## (O$_2$)_i in a-InGaZnO$_4$ (270 K/ps quench), charge -1, as a superoxide ion, with O bonded to Zn at 2.13 Å, Zn at 2.30 Å, and O bonded to In at 2.22 Å, In at 2.38 Å
DFT-r2SCAN results
remark: a learned potential made the glass
O-O bond length: 1.340 Å
highest harmonic wavenumber of the defect's atoms, with the host held: 1073 cm-1
mean Bader charge of that O: -0.42 e